Simulation summary

crystal & space group & system & theory & remark & result \\
\hline
alpha-quartz silica & P3$_2$21 & point defect V$_{\mathrm{O}}$, charge +1, spin 1/2, about C1 symmetry, nucleus: O with 2 Si at 1.61 to 1.62 Å, 3.47 Å from the atom with the most spin & HSE06 & this charge is never the stable one & ¹⁷O HFC principal value A$_{ii}$ (lowest in magnitude) -2.47 MHz; ¹⁷O principal hyperfine coupling constant (middle by magnitude) -2.49 MHz; ¹⁷O HFC principal value A$_{ii}$ (greatest in magnitude) -3.56 MHz; core contribution to the ¹⁷O Fermi contact term 0.14 MHz \\
bilayer of WSSe (Se-W-S from the bottom) on MoSSe (S-Mo-Se from the bottom) in AbA CbC stacking & - & stacking listed bottom to top, anions in uppercase, layers strained to a common in-plane lattice constant & rev-vdW-DF2 & not checked against measurements; sensitive to the choice of valence shells & energy relative to AbA BaB stacking 29.79 meV per unit cell; interlayer gap Δz between the interfacial atomic planes 3.351 Å \\
β-silicon nitride & - & point defect Sb$_{\mathrm{N}}$, charge +1, spin 1/2, on the N site with 3 Si at a mean 1.74 Å, about Cs symmetry, nucleus: N with 3 Si at 1.68 to 1.73 Å, 3.57 Å from the atom with the most spin & PBEsol on HSE06 geometries & this charge is never the stable one & ¹⁴N isotropic hyperfine coupling constant 8.07 MHz; ¹⁴N dipolar HFCC A$_{dip}$ (A∥ = A$_{iso}$ + 2A_dip) 1.01 MHz; C$_Q$(¹⁴N) -1.95 MHz; Voronoi spin population of the atom 0.026 electrons \\
gaseous MoH5 & - & name: molybdenum pentahydride & PBE0-D3(BJ)//ωB97X-D3(BJ) & not checked against measurements & vertical ionization energy 9.04 eV; adiabatic ionization energy (rearranged cation) 7.45 eV; vertical electron affinity 0.86 eV; adiabatic electron affinity 1.49 eV; anion VDE 2.53 eV \\
NH_ads + O_ads -> OH_ads + N_ads on Mo$_5$Si$_3$(110) (Si-terminated) & - & - & harmonic transition-state theory on optB88-vdW//rev-vdW-DF2 & the same calculation in rev-vdW-DF2 missed its lab check on barriers & base-10 logarithm of the per-site forward rate constant in s⁻¹ at 200 °C and unit coverages -6.6; base-10 logarithm of the per-site forward rate constant in s⁻¹ at 300 °C and unit coverages -3.1; base-10 logarithm of the per-site forward rate constant in s⁻¹ at 400 °C and unit coverages -0.6; 300 °C reverse rate constant per site at unit coverages, log10(k/s⁻¹) 4.8 \\
In-Ga-Zn oxide (amorphous, 1:3:6 metal atomic ratio) & - & O atom (bonded to 2 In and 1 Zn; 2.99 Å from the defect) at an O vacancy holding two H (charge 0; as two H on metals; the missing O was bonded to 1 Ga and 3 Zn; nearest metals Zn at 2.0 Å, Zn at 2.1 Å, Ga at 2.6 Å, Zn at 2.8 Å and Zn at 3.3 Å) & r2SCAN & such values missed their lab check; a learned potential made the glass & ¹⁷O quadrupolar coupling constant C_Q 5.20 MHz; EFG asymmetry parameter η 0.34 \\
InMe3 adsorbed on a free monolayer of MoS2 & - & coverage 0.72 per nm², intact & r2SCAN+rVV10 & - & shortest bond length between an In atom of the adsorbate and an S atom of the surface 3.05 Å \\
InSb & F-43m & antiphase boundary on (110), after sliding sideways from the ideal structure, under 2% tensile biaxial strain in the plane, repeated every 30 Å & TASK on r2SCAN geometries & not checked against measurements & theoretical E$_g$ without the fault 0.082 eV \\
dissociation step *Si(CH$_3$)$_3$ → *Si(CH$_3$)$_2$ + *CH$_3$ on the (111) facet of Ir & - & - & harmonic transition-state theory on rev-vdW-DF2 & this method missed its lab check on barriers & log10 k$_{fwd}$ (s⁻¹) at 200 °C 9.9; log10 k$_{fwd}$ (s⁻¹) at 300 °C 10.4; log10 k$_{fwd}$ (s⁻¹) at 400 °C 10.7; 300 °C reverse rate constant per site at unit coverages, log10(k/s⁻¹) 5.0 \\
amorphous oxide of Ga and Zn in the atomic ratio 1:1 & - & O atom (bonded to 1 Ga and 2 Zn; 2.96 Å from the defect) at an O vacancy (charge 0; the missing O was bonded to 2 Ga and 2 Zn; nearest metals Zn at 1.7 Å, Ga at 1.8 Å, Ga at 1.8 Å, Zn at 2.6 Å and Zn at 3.1 Å) & HSE06 on r2SCAN geometries & such values missed their lab check; a learned potential made the glass & ¹⁷O quadrupolar coupling constant C_Q 6.23 MHz \\
Ru2Al3 & I4/mmm & N trapped at a vacancy of Ru, N next to 5 Al, including the vacancy's formation, N taken from NH3 with release of H2, removed Ru referred to the pure element & r2SCAN & not checked against measurements & solution energy without ZPE correction 2.93 eV; solution energy E$_{sol}$ including zero-point energy 2.51 eV \\
carbon dangling bond (C on a top-layer Si site, with three C neighbors) near the interface between SiO$_2$ and the polar faces of 4H-SiC (model 4) & - & 0.9 Å into the 4H-SiC from interface 1, the Si face, (0001), of 4H-SiC against SiO2, total charge 0, reaction: C• + HCl → C-Cl + H & HISS + transition-state theory with a kT/h prefactor & one path at one site in one model; not checked against measurements & decadic logarithm of the forward rate constant in 1/s, corrected for zero-point energy, at 125 °C -4.0; decadic logarithm of the forward rate constant in 1/s, corrected for zero-point energy, at 400 °C 3.1; decadic logarithm of the ZPVE-corrected rate constant of the reverse reaction in s⁻¹ at 125 °C 8.8; decadic logarithm of the ZPVE-corrected rate constant of the reverse reaction in s⁻¹ at 400 °C 10.7 \\
gaseous Zr(iPr)Cl3 & - & - & PBE0-D3(BJ) & - & Zr-L bond length (L bound through C) 2.175 Å; Zr-L bond length (L bound through Cl) 2.336 Å; IAO partial charge of the central Zr atom 1.30 e; QTAIM charge on the central Zr 2.28 e \\
N occupying the oxygen site in a-InGaZnO$_4$ & - & O site with Ga–O = 1.89 Å, Zn–O = 2.07, 2.15 Å and In–O = 2.13 Å before defect formation & HSE06 (relaxed in HSE06) & a learned potential made the glass; not checked against measurements, and a related check on crystals missed; the RPA puts such levels lower in energy; one site in one model & (1+/1-) thermodynamic transition level below the conduction band edge 0.65 eV \\
reaction of adsorbed MoO$_2$(NH)Cl with adsorbed H to produce adsorbed MoO$_2$(NH) and HCl on the Mo/N-terminated (001) surface of β-Mo$_2$N & - & - & RPBE//rev-vdW-DF2 & this method puts whole depositions too far uphill; the program warned about an electronic state & reaction energy relative to isolated adsorbed species, without coadsorbate interactions 1.88 eV \\
HfSiO4 & I41/amd & B on Si's site, charge +1, spin 1, about C2v symmetry, nucleus: O with 1 B at 1.55 Å and 2 Hf at 2.32 to 2.46 Å, with the most spin, mean of 2 alike & HSE06 & a lower, rearranged state exists & a$_{iso}$(¹⁷O) -26.1 MHz; electron–nuclear dipolar coupling constant T for ¹⁷O (A∥ = A$_{iso}$ + 2T) -63.9 MHz; eQV_zz/h at the ¹⁷O nucleus -13.2 MHz; EFG asymmetry parameter η 0.56; Voronoi spin population of the atom 0.846 electrons; atomic s spin population ρ$_s$ (PAW sphere) 0.013 electrons \\
interstitial N at the coincidence interface of NiAl(110) with bcc Ta(110) & - & one solute atom per 0.70 nm², with Ta strained 0.1% and 0.1% to fit a 2:3 surface-cell match at 0° rotation & r2SCAN & not checked against measurements; an idealized interface, with no sites tried inside the Ta & segregation energy of the most favorable segregation site, with respect to an interstitial site in bulk NiAl (negative for binding) -4.07 eV \\
gas-phase dissociative ionization e⁻ + C6F14 → n-C4F9 + C2F5⁺ + 2 e⁻ & - & parent molecule: perfluorohexane & PBE0-D3(BJ)//ωB97X-D3(BJ) & - & thermodynamic threshold (T = 0 K) 12.65 eV \\
aqueous C2H4O7P2⁴⁻ & - & singlet, protonated at alcohol O; ligand, in any protonation state: 1-hydroxyethane-1,1-diphosphonate & ωB97M-V/SMD//B3LYP-D4 with 12 explicit outer waters & - & mean total outer-water charge ⟨Q$_{IAO}$⟩ -1.19 e \\
aqueous [Ti(C$_6$H$_5$O$_7$)(OH)$_2$(H$_2$O)]⁻ ion & - & distorted octahedral, singlet, ligand bound by 1 alcohol O and 2 carboxyl O, protonated at carboxyl O; ligand, in any protonation state: citrate & B3LYP-D4/C-PCM with no outer waters & - & d(O–H) of the most positively charged hydrogen 0.971 Å; vibrational ZPE 441.8 kJ mol⁻¹; co-ordination number of the titanium centre 6 \\
dissociative electron attachment to gas-phase MoF$_4$(OH) producing MoF$_4$⁻ and OH & - & - & PBE0-D3(BJ)//ωB97X-D3(BJ) & not checked against measurements & thermodynamic threshold (T = 0 K) 0.95 eV \\
amorphous Ga2O3 & - & Ga atom (bonded to 4 O; to 5 O without the defect; 2.12 Å from the defect) at an O vacancy (charge 0; the missing O was bonded to 3 Ga; nearest metals Ga at 1.4 Å, Ga at 1.6 Å, Ga at 2.1 Å, Ga at 3.0 Å and Ga at 3.4 Å) & r2SCAN & such values missed their lab check; a learned potential made the glass & ⁷¹Ga quadrupole coupling constant (C_Q) 24.2 MHz; EFG asymmetry parameter η 0.76 \\
bare (110)-oriented molybdenum surface & - & ordered monolayer of the carboxylic acid C12H24O3 (R-COOH → RCOO* + ½ H2, R = 11-hydroxyundecyl), grafting density 3.58 molecules/nm², 1 per simulation cell & optB88-vdW on rev-vdW-DF2 geometries & not checked against measurements; noisy by about 0.05 eV & bare-substrate work function 4.85 eV \\
a regular O atom near the interface of amorphous HfO2 on amorphous In3GaZn2O8 & - & 2.8 Å into the amorphous In3GaZn2O8 from interface 2, total charge +1, reaction: O-H → H on another O, sought towards the channel's middle & r2SCAN & one path at one site in one model; an end point may not be fully relaxed; the start is hardly a minimum; not checked against measurements & barrier for the forward reaction 0.01 eV \\
random hcp Ru$_{0.917}$Ta$_{0.083}$ at half of a 1/3[1$\bar{1}$00] displacement on (0001) & - & unsegregated & r2SCAN & not checked against measurements & generalized stacking fault energy (GSFE) 838 mJ/m² \\
Ru (0001), bare & - & reaction Ru(EtCp)2 → C14H17Ru* + H* (by C-H scission; Ru(EtCp)2 = bis(ethylcyclopentadienyl)ruthenium) at a full inhibitor layer of N,N-dimethylaniline (bound by PhNMe2 → C8H10N* + ½ H2; 1.9 per nm²), less one molecule per cell,, surface cell area 1.57 nm² & r2SCAN+rVV10 & not checked against measurements; from a constrained structure, not a true saddle & energy of the transition state with respect to the separated reactants -1.17 eV; TS energy on the inhibited surface relative to that on the uninhibited surface, each at its best site 1.12 eV \\
gas-phase ligand exchange between WBr5 and Si2H6 to form WHBr4 and SiH3SiH2Br & - & - & r2SCAN-D4//ωB97X-D3(BJ) & not checked against measurements; strong spin-orbit coupling is left out & enthalpy of reaction at 298 K -3.5 kJ mol⁻¹ \\
gas-phase reaction Re(CF3)(CO)5 → Re(CF3)(CO)4 + CO & - & - & PBE0-D3(BJ) & not checked against measurements & BDE_298 178.1 kJ mol⁻¹; entropy of reaction at 298 K and 1 bar 144 J/(mol K) \\
B19 IrW & - & relaxed using the r2SCAN functional, b the shortest axis and c the longest & HSE06 + Boltzmann transport with a constant mean free path & the same calculation in r2SCAN missed its lab check & normal Hall coefficient at 295 K (low field along a, negative for n-type conduction) 1.94 ×10⁻¹⁰ m³/C; ordinary low-field Hall coefficient R$_H$ for B ∥ b at 295 K (negative for electrons) 1.77 ×10⁻¹⁰ m³/C; initial slope dρ_H/dB of the ordinary Hall resistivity at 295 K for B ∥ c (negative if electron-like) 0.709 ×10⁻¹⁰ m³/C; directionally averaged low-field Hall coefficient R$_0$ at T = 295 K 1.47 ×10⁻¹⁰ m³/C \\
cleavage of the IrH$_2$Cl–Cl bond in gas-phase IrH$_2$Cl$_2$ & - & - & r2SCAN-D4//ωB97X-D3(BJ) & not checked against measurements & bond dissociation energy at 0 K 3.68 eV \\
w-AlN:La with La at 8.33% of cation sites & - & (0001) film, biaxial strain ε = -1%, one Al$_{44}$La$_4$N$_{48}$ quasirandom cell, no domain walls & r2SCAN+rVV10 & not checked against measurements & piezoelectric coefficient e$_{33}$ 1.33 C m⁻²; piezoelectric coefficient e$_{31}$ -0.63 C m⁻²; piezoelectric coefficient e$_{15}$ -0.51 C m⁻²; effective piezoelectric stress coefficient e$_{31}$,f of a clamped film -1.05 C m⁻² \\
CaMgSi$_2$O$_6$ in the amorphous state & - & reaction Si-O + H2O → Si-OH + H-O of one molecule with one Si-O bond, at a 1.59 Å scissile bond chosen as representative, where the attacked silicon has 4 O ligands and the leaving oxygen binds 1 Si and 2 Ca at 129° and 130° to the bond & PBE0-D3(BJ) on r2SCAN+rVV10 geometries & barely checked against measurements; a learned potential made the glass; other bonds change too; probably about 0.2 eV too low, to judge by coupled cluster on molecules; the search is unsure in glasses with a metal; the highest of 2 saddles; the attacked bond doesn't fully break; a higher saddle may lie on the way & transition-state energy relative to the gas-phase molecule and pristine glass 0.96 eV \\